First-principles data

When Sc4Ni2PdZn (R-3m) is calculated with r2SCAN, the electron occupation of the 3d subshell per zinc atom is 9.9 and the normalized first moment of the occupied Zn 3d projected density of states about EF is -7.45 eV.
We ran r2SCAN on CaBi2SnO6 (R3) and found that its electron occupation of the 5p subshell per tin atom is 0.9, its occupied Sn 5p band centre relative to the VBM is -3.81 eV, its electron occupation of the 2p subshell per oxygen atom is 5.1 and its occupied O 2p band centre relative to the VBM is -2.25 eV.
When La3PSe2 (C2/m) is calculated with r2SCAN+rVV10, the electron occupation of the 5d subshell per lanthanum atom is 2.0, the electron occupation of the 4f subshell per lanthanum atom is 0.2, the normalized first moment of the occupied La 4f projected density of states about EF is -2.43 eV, the electron occupation of the 3p subshell per phosphorus atom is 3.7, the normalized first moment of the occupied P 3p projected density of states about EF is -2.74 eV and the electron occupation of the 4p subshell per selenium atom is 4.5.
When Lu2Ni12As7 (P-6) is calculated with r2SCAN, the electron occupation of the 5d subshell per lutetium atom is 2.5, the electron occupation of the 4f subshell per lutetium atom is 14, the normalized first moment of the occupied Lu 4f projected density of states about EF is -5.27 eV, the electron occupation of the 3d subshell per nickel atom is 8.9, the normalized first moment of the occupied Ni 3d projected density of states about EF is -2.17 eV and the electron occupation of the 4s subshell per arsenic atom is 1.6.
When Ti3AuAl2 (Cmmm) is calculated with r2SCAN, the electron occupation of the 3d subshell per titanium atom is 2.9, the normalized first moment of the occupied Ti 3d projected density of states about EF is -1.66 eV, the electron occupation of the 5d subshell per gold atom is 9.5, the normalized first moment of the occupied Au 5d projected density of states about EF is -5.55 eV, the electron occupation of the 3p subshell per aluminum atom is 2.6 and the normalized first moment of the occupied Al 3p projected density of states about EF is -3.09 eV.
When PdAg4Au7 (P-1) is calculated with r2SCAN, the electron occupation of the 4d subshell per palladium atom is 9.5, the normalized first moment of the occupied Pd 4d projected density of states about EF is -2.21 eV, the electron occupation of the 4d subshell per silver atom is 9.9, the normalized first moment of the occupied Ag 4d projected density of states about EF is -4.61 eV, the electron occupation of the 5d subshell per gold atom is 9.8 and the normalized first moment of the occupied Au 5d projected density of states about EF is -4.26 eV.
We ran r2SCAN on AuNbS2 (P63/mmc) and found that its electron occupation of the 5d subshell per gold atom is 9.6, its normalized first moment of the occupied Au 5d projected density of states about EF is -4.06 eV, its electron occupation of the 4d subshell per niobium atom is 4.2, its normalized first moment of the occupied Nb 4d projected density of states about EF is -3.26 eV, its electron occupation of the 3p subshell per sulfur atom is 4.5 and its normalized first moment of the occupied S 3p projected density of states about EF is -4.55 eV.
We ran r2SCAN on RaHfTeO6 (P-31c) and found that its electron occupation of the 2p subshell per oxygen atom is 5.1 and its occupied O 2p band centre relative to the VBM is -1.89 eV.
When C15H10BrClO3 (P-1) is calculated with r2SCAN+rVV10, the electron occupation of the 4p subshell per bromine atom is 5.0, the occupied Br 4p band centre relative to the VBM is -2.00 eV, the electron occupation of the 3p subshell per chlorine atom is 5.1 and the occupied Cl 3p band centre relative to the VBM is -2.93 eV.
When TiNbAs (Pnma) is calculated with r2SCAN, the electron occupation of the 4p subshell per arsenic atom is 3.7 and the normalized first moment of the occupied As 4p projected density of states about EF is -4.67 eV.
We ran r2SCAN+rVV10 on C14H10CuN2O8 (P-1) and found that its electron occupation of the 2p subshell per nitrogen atom is 3.2, its occupied N 2p band centre relative to the VBM is -7.26 eV, its electron occupation of the 1s subshell per hydrogen atom is 0.6, its occupied H 1s band centre relative to the VBM is -7.04 eV, its electron occupation of the 3d subshell per copper atom is 9.3 and its occupied Cu 3d band centre relative to the VBM is -2.11 eV.
When TiV2MoO6 (R3) is calculated with r2SCAN+U, the electron occupation of the 2p subshell per oxygen atom is 5.0 and the occupied O 2p band centre relative to the VBM is -4.98 eV.
When Cu2O(SeO4) (C2/c) is calculated with r2SCAN+U, the electron occupation of the 3d subshell per copper atom is 9.2, the occupied Cu 3d band centre relative to the VBM is -3.24 eV, the electron occupation of the 4p subshell per selenium atom is 1.4, the occupied Se 4p band centre relative to the VBM is -6.69 eV, the electron occupation of the 2p subshell per oxygen atom is 5.0 and the occupied O 2p band centre relative to the VBM is -3.38 eV.
When CdCr2Se3S (Imm2) is calculated with r2SCAN, the electron occupation of the 3p subshell per sulfur atom is 4.9 and the occupied S 3p band centre relative to the VBM is -3.04 eV.
We ran r2SCAN+U on AgCuF4 (I4/mcm) and found that its electron occupation of the 4d subshell per silver atom is 9.4, its normalized first moment of the occupied Ag 4d projected density of states about EF is -1.87 eV, its electron occupation of the 3d subshell per copper atom is 9.1, its normalized first moment of the occupied Cu 3d projected density of states about EF is -3.36 eV, its electron occupation of the 2p subshell per fluorine atom is 5.7 and its normalized first moment of the occupied F 2p projected density of states about EF is -3.44 eV.
We ran r2SCAN+rVV10 on NH4SbF6 (C2/c) and found that its electron occupation of the 2p subshell per nitrogen atom is 4.2, its occupied N 2p band centre relative to the VBM is -4.67 eV, its electron occupation of the 1s subshell per hydrogen atom is 0.4, its occupied H 1s band centre relative to the VBM is -4.74 eV, its electron occupation of the 5s subshell per antimony atom is 0.6 and its occupied Sb 5s band centre relative to the VBM is -6.47 eV.
When CeNiSn2 (Cmcm) is calculated with r2SCAN, the electron occupation of the 5s subshell per tin atom is 1.4, the normalized first moment of the occupied Sn 5s projected density of states about EF is -7.83 eV, the electron occupation of the 5p subshell per tin atom is 2.8 and the normalized first moment of the occupied Sn 5p projected density of states about EF is -2.97 eV.
We ran r2SCAN on Pt2InSn2 (P63/mmc) and found that its electron occupation of the 5d subshell per platinum atom is 9.0, its normalized first moment of the occupied Pt 5d projected density of states about EF is -3.60 eV, its electron occupation of the 5s subshell per indium atom is 1.3, its normalized first moment of the occupied In 5s projected density of states about EF is -5.39 eV, its electron occupation of the 5p subshell per indium atom is 2.0 and its normalized first moment of the occupied In 5p projected density of states about EF is -3.49 eV.
We ran r2SCAN on BiGa2AlO6 (C2/c) and found that its electron occupation of the 6s subshell per bismuth atom is 1.8, its occupied Bi 6s band centre relative to the VBM is -7.91 eV, its electron occupation of the 6p subshell per bismuth atom is 1.2, its occupied Bi 6p band centre relative to the VBM is -3.50 eV, its electron occupation of the 4s subshell per gallium atom is 0.5 and its occupied Ga 4s band centre relative to the VBM is -5.93 eV.
We ran r2SCAN on Y2RhSi (Amm2) and found that its electron occupation of the 4d subshell per yttrium atom is 2.0, its normalized first moment of the occupied Y 4d projected density of states about EF is -2.05 eV, its electron occupation of the 4d subshell per rhodium atom is 8.4, its normalized first moment of the occupied Rh 4d projected density of states about EF is -2.64 eV, its electron occupation of the 3p subshell per silicon atom is 3.1 and its normalized first moment of the occupied Si 3p projected density of states about EF is -2.57 eV.
We ran r2SCAN on MoPdPt (Pmmm) and found that its electron occupation of the 4d subshell per molybdenum atom is 5.1, its normalized first moment of the occupied Mo 4d projected density of states about EF is -2.94 eV, its electron occupation of the 4d subshell per palladium atom is 9.1, its normalized first moment of the occupied Pd 4d projected density of states about EF is -3.69 eV, its electron occupation of the 5d subshell per platinum atom is 8.8 and its normalized first moment of the occupied Pt 5d projected density of states about EF is -4.03 eV.
We ran r2SCAN on Hf3NbZn8 (P3m1) and found that its electron occupation of the 5d subshell per hafnium atom is 3.6, its normalized first moment of the occupied Hf 5d projected density of states about EF is -1.82 eV, its electron occupation of the 4d subshell per niobium atom is 4.8, its normalized first moment of the occupied Nb 4d projected density of states about EF is -1.60 eV, its electron occupation of the 3d subshell per zinc atom is 9.9 and its normalized first moment of the occupied Zn 3d projected density of states about EF is -7.43 eV.
When MgNiCu2 (I4/mmm) is calculated with r2SCAN, the electron occupation of the 3d subshell per nickel atom is 9.1, the normalized first moment of the occupied Ni 3d projected density of states about EF is -1.34 eV, the electron occupation of the 3d subshell per copper atom is 9.8 and the normalized first moment of the occupied Cu 3d projected density of states about EF is -3.09 eV.
We ran r2SCAN on BaPt4Ge (C2/m) and found that its electron occupation of the 5p subshell per barium atom is 6.0, its normalized first moment of the occupied Ba 5p projected density of states about EF is -12.88 eV, its electron occupation of the 5d subshell per platinum atom is 9.1, its normalized first moment of the occupied Pt 5d projected density of states about EF is -3.00 eV, its electron occupation of the 4s subshell per germanium atom is 1.5 and its normalized first moment of the occupied Ge 4s projected density of states about EF is -8.99 eV.
When Sr2Ir4SnGe3 (P-4m2) is calculated with r2SCAN, the electron occupation of the 4s subshell per germanium atom is 1.5, the normalized first moment of the occupied Ge 4s projected density of states about EF is -9.39 eV, the electron occupation of the 4p subshell per germanium atom is 2.9 and the normalized first moment of the occupied Ge 4p projected density of states about EF is -3.98 eV.
We ran r2SCAN on LaYRhPd (Amm2) and found that its electron occupation of the 5d subshell per lanthanum atom is 2.2, its normalized first moment of the occupied La 5d projected density of states about EF is -2.36 eV, its electron occupation of the 4f subshell per lanthanum atom is 0.2, its normalized first moment of the occupied La 4f projected density of states about EF is -2.09 eV, its electron occupation of the 4d subshell per yttrium atom is 1.8 and its normalized first moment of the occupied Y 4d projected density of states about EF is -2.24 eV.
We ran r2SCAN on BaCuP2 (P2/m) and found that its electron occupation of the 5p subshell per barium atom is 6.0, its normalized first moment of the occupied Ba 5p projected density of states about EF is -13.65 eV, its electron occupation of the 3d subshell per copper atom is 9.7, its normalized first moment of the occupied Cu 3d projected density of states about EF is -3.41 eV, its electron occupation of the 3p subshell per phosphorus atom is 4.1 and its normalized first moment of the occupied P 3p projected density of states about EF is -3.28 eV.
When Co6Ga5Al (Cmmm) is calculated with r2SCAN, the electron occupation of the 3p subshell per aluminum atom is 2.2 and the normalized first moment of the occupied Al 3p projected density of states about EF is -4.60 eV.
When Ca2ScZrAs4 (P2/m) is calculated with r2SCAN, the electron occupation of the 3d subshell per scandium atom is 1.7, the electron occupation of the 4d subshell per zirconium atom is 2.8, the electron occupation of the 4s subshell per arsenic atom is 1.7, the normalized first moment of the occupied As 4s projected density of states about EF is -9.87 eV, the electron occupation of the 4p subshell per arsenic atom is 4.3 and the normalized first moment of the occupied As 4p projected density of states about EF is -1.74 eV.
We ran r2SCAN on LaMg5P4 (P-3m1) and found that its electron occupation of the 5d subshell per lanthanum atom is 2.3, its electron occupation of the 4f subshell per lanthanum atom is 0.2, its normalized first moment of the occupied La 4f projected density of states about EF is -2.67 eV, its electron occupation of the 3p subshell per phosphorus atom is 4.8 and its normalized first moment of the occupied P 3p projected density of states about EF is -3.73 eV.
When ScZrS3 (P21/m) is calculated with r2SCAN, the electron occupation of the 3d subshell per scandium atom is 1.7, the electron occupation of the 4d subshell per zirconium atom is 2.8, the electron occupation of the 3p subshell per sulfur atom is 4.7 and the normalized first moment of the occupied S 3p projected density of states about EF is -4.16 eV.
When Mg5GaSn (P4/mmm) is calculated with r2SCAN, the electron occupation of the 5p subshell per tin atom is 4.3 and the normalized first moment of the occupied Sn 5p projected density of states about EF is -3.00 eV.